Calculated properties

Crystal	Symmetry	System	Functional	Result
PbWS2Se2	P2/m	+1.6% uniaxial strain along [001]	rev-vdW-DF2	distance from tungsten to the furthest atom in its first coordination sphere 2.515 Å; mean lateral strain ε_lat -0.722 %
ordered W0.2Mo0.8C	Amm2	-0.8% biaxial strain in the (001) plane	DFT (PBEsol)	distance from tungsten to the furthest atom in its first coordination sphere 2.174 Å; (001) out-of-plane strain 0.496 %
ordered NbW0.5Mo0.5	Pmm2	at 12 GPa	DFT (PBE)	distance from tungsten to the furthest atom in its first coordination sphere 2.776 Å; relative change in volume ΔV/V_0 -4.737 %
WMo	Cmmm	+0.75% biaxial strain in the (010) plane	DFT (PBE)	distance from tungsten to the furthest atom in its first coordination sphere 2.766 Å; (010) out-of-plane strain -0.670 %
Ta4WTiC6	C2/m	-1.2% biaxial strain in the (100) plane	r2SCAN meta-GGA	distance from tungsten to the furthest atom in its first coordination sphere 2.234 Å; (100) out-of-plane strain 0.871 %
SnWO5	Pm	-1.2% uniaxial strain along [001]	DFT (PBE)	distance from tungsten to the furthest atom in its first coordination sphere 2.059 Å; mean lateral strain ε_lat 0.162 %
TiV2W3N6	Imm2	+1.5% uniaxial strain along [001]	r2SCAN meta-GGA	distance from tungsten to the furthest atom in its first coordination sphere 2.162 Å; mean lateral strain ε_lat -0.280 %
ordered W0.25Mo0.75Se2	Pmm2	-	r²SCAN+rVV10	distance from tungsten to the furthest atom in its first coordination sphere 2.534 Å